Calculated properties

crystal  space group  system  theory  remark  electronic density of states near the Fermi level (within about 0.4 eV) [states/eV per atom]
Ti4Fe3Ni  Pmmm  Ta_Ti defect (next to 8 Fe), site fraction 1/16  r2SCAN  -  0.755
Zr5P2Se4  C2/m  neutral Zr vacancy (site 2 of 3), 33-atom cell  MS-B86bl  -  0.370
YNiP  P6_3/mmc  neutral Ni_Y defect (site 1 of 2), supercell size: 36 atoms  HSE06  doubtful: the average over energy may be far from the value at the Fermi level itself, and can even change the other way  0.332
YNi2Ga  P63/mmc  neutral Ni-on-Y antisite, 32-atom cell  PBEsol  -  0.667